DFT results

Crystal, Symmetry, System, Theory, Calculated energy band gap [eV]
Hg3Zn2SeTe4, Cm, "(010) surface, 4.5 Å film", DFT (LDA), 1.63
ordered Sn₀.₅Ge₀.₅Se, "P2₁/m, monoclinic", -, HSE06@PBE, 0.98
Bi₂SSeTe, "R3m, rhombohedral", "2D form, 2 layers", HSE06@PBE, 0.81
SiGeCOS, "Cc, monoclinic", -, PW91, 2.31